Calculated properties

When a slab model of the monoclinic HfO2 (-111) surface (P21/c, free-standing, 5 cation layers) (double-sided NH3 adsorption, 1 per side per 44 Å² cell) is calculated with r2SCAN+rVV10 (remark: not checked against measurements), the surface stress σs parallel to the 6.69 Å side of the cell (+ tensile, − compressive) is 4.08 N/m, the transverse surface stress (90° to the 6.69 Å cell axis, tensile > 0) is 2.60 N/m and the magnitude of the surface stress fxy (x along the 6.69 Å cell edge) is 0.32 N/m.